With r2SCAN, we obtain for a neutral vacant W site (Vac_W) in N3 Nb1 Ti1 W1 (P-6) (supercell of 36 atoms) (remark: doubtful: the average over energy may be far from the value at the Fermi level itself, and can even change the other way) a near-Fermi-level density of states (DOS, window half-width ≈ 0.4 eV) of 0.169 states/eV per atom. Calculations on Mo3 N4 Zr3 (R32) with HSE06 yield a near-Fermi-level density of states (DOS, window half-width ≈ 0.4 eV) of 0.380 states/eV per atom. With HSE06, we obtain for a Zr-on-Nb substitution (Zr_Nb) (site 1 of 2) in Co1 Nb3 S6 (P6322) (sublattice concentration 1/12) (remark: doubtful: a missing or small moment may come from starting with too little spin, or none) a near-Fermi-level density of states (DOS, window half-width ≈ 0.4 eV) of 0.192 states/eV per atom. Calculations on HfZrV4 (F-43m) with HSEsol yield a near-Fermi-level density of states (DOS, window half-width ≈ 0.4 eV) of 1.622 states/eV per atom. Calculations on Zn substituting for Pd in Ti6PdAu (Pm-3) (1 in 4) with LDA yield a near-Fermi-level density of states (DOS, window half-width ≈ 0.4 eV) of 1.233 states/eV per atom. Calculations on Co5 Ni3 Pd4 (Cm) with PBEsol yield a near-Fermi-level density of states (DOS, window half-width ≈ 0.4 eV) of 1.141 states/eV per atom, a spin polarization near EF of -67.64 % and a largest local magnetic moment (spin contribution) of 1.877 Bohr magnetons. With r2SCAN, we obtain for Ag2 Ca1 Ge1 Si1 (I4mm) a near-Fermi-level density of states (DOS, window half-width ≈ 0.4 eV) of 0.297 states/eV per atom. With r2SCAN, we obtain for Ba6RuOsN6O (R3) (remark: doubtful: the cells may be in different spin or electronic states, so their differences needn't come from the stated change) a near-Fermi-level density of states (DOS, window half-width ≈ 0.4 eV) of 0.307 states/eV per atom and a spin polarization near EF of 79.66 %.